Q: What does r2SCAN+U give for hexagonal RaMn(CO₃)F₂ [P6₃/m]?
A: The hole effective mass along the c axis is 29 m₀.

Task: estimate the r2SCAN+rVV10 result for rhombohedral ThPuBr₆ [R3̄].
Answer: ab-plane hole mass 34 m₀ and hole effective mass along the c axis 17 m₀